Simulation summary

W3MoS7Te, two-dimensional structure, in-plane εxx = εyy = +2.4% / revTPSS / hole effective mass (harmonic mean over directions): 1.631 m₀
HfWO5 (hafnium tungsten oxide) in Pmn21 / DFT-PBE (remark: doubtful) / hole effective mass (harmonic mean over directions): 1.712 m₀
YSc2AlN4 (yttrium scandium aluminum nitride) in Cm / r2SCAN+rVV10 / hole effective mass (harmonic mean over directions): 0.503 m₀
LiCdPO4 in I-4 / DFT-PBE (remark: doubtful) / hole effective mass (harmonic mean over directions): 3.925 m₀
Pb2ZrTiO6 (lead zirconium titanium oxide) in Pmm2, under biaxial strain of -1.2% in the (010) plane / DFT (LDA) (remark: doubtful) / hole effective mass (harmonic mean over directions): 0.469 m₀
YScGaN3 in P3m1 / optB88-vdW / hole effective mass (harmonic mean over directions): 0.643 m₀
Rb2SnCl6 in P4/mnc / DFT (LDA) (remark: doubtful) / hole effective mass (harmonic mean over directions): 1.749 m₀
PbSnO2 (lead tin oxide), two-dimensional structure, in-plane εxx = εyy = +3.2% / DFT (LDA) / hole effective mass (harmonic mean over directions): 3.661 m₀
HfZrSnO6 (hafnium zirconium tin oxide) in P3m1 / vdW-DF-cx / hole effective mass (harmonic mean over directions): 0.970 m₀
WMo3Se2Te6 in Cm / vdW-DF-cx / hole effective mass (harmonic mean over directions): 1.764 m₀
NaLaScNbO6 in C2/m, +3% [100] uniaxial strain / DFT (r2SCAN) (remark: doubtful) / hole effective mass (harmonic mean over directions): 3.425 m₀
InGa5Sc2N8 (indium gallium scandium nitride) in P-42m / DFT-PBE (remark: doubtful) / hole effective mass (harmonic mean over directions): 2.304 m₀